We ran r2SCAN on Pd9HgTlPb (I4mm) and found that its ΔH_f is -0.23 eV per atom. We ran PBE on rhombohedral YHBr (R-3m) and found that its total magnetic moment per atom is 0.00 μB/atom. We ran r²SCAN+D4 on orthorhombic Hg2SbBr (Pmma) and found that its ρ is 7.16 g/cm3 and its energy above the convex hull of competing phases is 36 meV/atom. When orthorhombic Li5BiSe4 (Immm) is calculated with r²SCAN+rVV10, the V/N is 21.5 A^3/atom. We ran r²SCAN+D4 on monoclinic gallium(III) selenide (C2/m) and found that its total magnetic moment per atom is 0.00 μB/atom. We ran r2SCAN on rhombohedral LuTaN2 (R3m) and found that its ΔH_f is -1.60 eV per atom. When rhombohedral Ni3In2Se2 (R-3m) (compare: mixture) is calculated with RPBE against the same mixture, the RPBE energy relative to the mixture of competing phases is 35 meV/atom. We ran HSE06 on monoclinic sodium aluminum molybdate (C2/c) and found that its theoretical energy gap is 5.32 eV. In experiments on it, the optical gap is 4.5 eV (monoclinic, ceramic, diffuse reflectance). We ran r²SCAN+rVV10, averaged at 300 K on monoclinic lithium tellurite (C2/c) and found that its average effective mass of holes is 4.47 mₑ. When TlInCl2 (P21/m) is calculated with G0W0 with the Wannier-Mott model (from r²SCAN) (remark: with the Wannier-Mott model standing in for that equation, estimated for the indirect exciton, with the direct one at 2.96 eV), the theoretical optical gap E_opt from G_0W_0 plus the Bethe-Salpeter equation is 2.83 eV. When orthorhombic NiSiSe (Pca2_1) is calculated with r²SCAN+rVV10, the total magnetic moment per atom is 0.00 μB/atom. We ran r²SCAN, from the elastic constants on rhombohedral NaTa(BO3)2 (R-3) and found that its polycrystalline P-wave velocity V_P is 5.05 km s⁻¹, its polycrystalline transverse sound velocity is 3.01 km s⁻¹ and its Debye temperature (T_D) derived from the elastic tensor is 396 K.